orthorhombic NiIrSi2 (Pmm2), (1 1 0)-oriented surface, thickness t = 4.5 Å
functional: GGA-PBEsol
work function: 5.11 eV

chalcopyrite AlCuS2, Al_Cu^0, 32-atom cell, μi = μi(pure element)
functional: r²SCAN
remark: doubtful: it includes the strain energy of another functional's geometry
E_form: 3.19 eV

monoclinic Ga3Se2S (Cm), sheet, thickness of 2 layers
functional: PBEsol+D3(BJ)
calculated bandgap energy: 1.53 eV

GaAlNAs (Pmm2)
functional: AM05
remark: doubtful: the average over energy may be far from the value at the Fermi level itself, and can even change the other way
density of states within about 0.4 eV of the Fermi energy: 0.143 states/eV per atom

monoclinic Al2In2BAs5 (Cm), (0 1 0)-oriented surface, thickness t = 6.0 Å
functional: GGA-PBEsol
average distance from each atom to its closest neighbor: 2.338 Å
film thickness t from the outermost nuclear positions: 4.790 Å
minimum interatomic distance: 2.034 Å

triclinic InAlSc2Ga4O12 (P1)
functional: GGA-PBEsol
cell volume per atom: 11.4 A^3/atom

monoclinic AlInPAs (Pm), (0 1 0)-oriented surface, thickness t = 10.2 Å
functional: GGA-PBEsol
specific surface energy: 0.70 J/m^2

rhombohedral ZrHfC2 (R-3m), (10-10)-oriented surface, thickness t = 5.7 Å
functional: GGA-PBEsol
average distance from each atom to its closest neighbor: 2.132 Å
film thickness t from the outermost nuclear positions: 4.361 Å
minimum interatomic distance: 2.115 Å

rhombohedral ZnCdO2 (R3m), V_O^0 (next to 1 Cd and 3 Zn), 28-site supercell
functional: r²SCAN
average outward relaxation of the first-neighbor shell around the defect: -0.013 Å
maximum host-atom displacement: 0.451 Å

Mn2SSe (C2/m), Br substituting for Se, under +3.6% of biaxial strain in the (11-20) plane ({110} on the underlying cubic axes), 1 in 9
functional: vdW-DF-cx
remark: not the ground state
density of states within about 0.4 eV of the Fermi energy: 0.597 states/eV per atom
spin polarisation near the Fermi level: -19.32 %
cell spin magnetic moment: 80.07 μ_B
largest local spin magnetic moment μ_spin: 4.151 μ_B

α-MoSi2 (I4/mmm), (110) surface, 6.8 Å film
functional: AM05
density of states within about 0.2 eV of the Fermi energy: 0.560 states/eV per atom

NiAs-type MgTe (P63/mmc), (10-10) surface, 11.0 Å film
functional: DFT-LDA
ionization energy: 5.84 eV